First-principles data

formula & space group & functional & E$_{f}$ [eV/atom] \\
\hline
Hf$_{2}$Ta$_{2}$C$_{3}$ & R-3m, #166 & LDA & -0.86 \\